{"formula": "gas-phase ligand-exchange reaction MoOCl₄ + Zn(C₂H₅)₂ → MoO(C₂H₅)Cl₃ + Zn(C₂H₅)Cl", "xc": "CCSD(T)//ωB97X-D3(BJ)", "remark": "not checked against measurements", "reaction enthalpy at 298 K [kJ/mol]": -95.4}
{"formula": "H-saturated Ge(100)-(2×1) dimer surface, one H per dimer atom", "case": "reaction Ge-H* + Hf(NMe2)4 → Ge-Hf(NMe2)3* + HNMe2 (ligand exchange on a hydrogen-ended surface), 1.28 nm² surface cell", "xc": "transition-state theory on rev-vdW-DF2//r2SCAN+rVV10", "remark": "not checked against measurements", "log10 of the rate constant of crossing the barrier in s⁻¹ (from the adsorbed state, 100 °C)": 10.1, "log10 of the rate constant of crossing the barrier in s⁻¹ (from the adsorbed state, 200 °C)": 10.6, "log10 of the rate constant of crossing the barrier in s⁻¹ (from the adsorbed state, 300 °C)": 11.0, "log10 of the rate constant of crossing the barrier in s⁻¹ (from the adsorbed state, 400 °C)": 11.3}
{"formula": "reaction NbH3Cp2(g) + 4/3 Si3H8(g) → NbSi2(s) + 2 cyclo[CH(SiH3)CHCHCHCH](g) + 23/6 H2(g)", "xc": "r2SCAN+rVV10//rev-vdW-DF2", "remark": "this method missed its lab check, putting depositions too far uphill", "electronic reaction energy [eV]": -0.80, "reaction free energy with each gas at 1 bar (200 °C) [eV]": -2.82, "reaction free energy with each gas at 1 bar (300 °C) [eV]": -3.21, "reaction free energy with each gas at 1 bar (400 °C) [eV]": -3.59}
{"formula": "the aqueous equilibrium [Pt(H2O)4]²⁺ + C5H7O2⁻ ⇌ [Pt(C5H7O2)(H2O)2]⁺ + 2 H2O", "case": "ligand, in any protonation state: acetylacetonate", "xc": "ωB97M-V/SMD//B3LYP-D4 with 12 explicit outer waters", "remark": "this method missed its lab check; the method's mean absolute error on like measurements is 1.8 log units", "log10 of the binding constant at 25 °C": 13.7, "standard Gibbs energy of reaction at 25 °C [kJ/mol]": -78.0}
{"formula": "gas-phase dissociative ionization e⁻ + MoCl3(NEt2) → MoCl2(NEt2) + Cl⁺ + 2 e⁻", "xc": "ωB97M-V//ωB97X-D3(BJ)", "remark": "not checked against measurements", "thermochemical threshold energy at 0 K [eV]": 16.35}
{"formula": "the gas-phase dissociative ionization e⁻ + YCl3(NHMe2) → YCl2(NHMe2) + Cl⁺ + 2 e⁻", "xc": "PBE0-D3(BJ)//ωB97X-D3(BJ)", "remark": "not checked against measurements", "thermochemical threshold energy at 0 K [eV]": 18.63}
{"formula": "arsenic(III) selenide", "sg": "#12", "case": "interstitial Mg (Mgᵢ)", "xc": "r2SCAN+rVV10", "Bader charge of the Mg atom (defect charge +2) [e]": 1.66, "Bader charge of the Mg atom (defect charge 0) [e]": 1.63}
{"formula": "the reaction SiF3N(CH3)2* → SiF2N(CH3)2* + F* on Si-terminated PtSi(011) (axes b < a < c)", "xc": "harmonic transition-state theory on r2SCAN+rVV10//rev-vdW-DF2", "remark": "the same calculation in rev-vdW-DF2 missed its lab check on barriers", "log10 of the forward rate constant in s⁻¹ (200 °C)": 7.6, "log10 of the forward rate constant in s⁻¹ (300 °C)": 8.4, "log10 of the forward rate constant in s⁻¹ (400 °C)": 9.0, "log10 of the backward rate constant in s⁻¹ (300 °C, per site at unit coverages)": -2.3, "log10 of the reaction probability per collision from the gas (300 °C)": -1.0}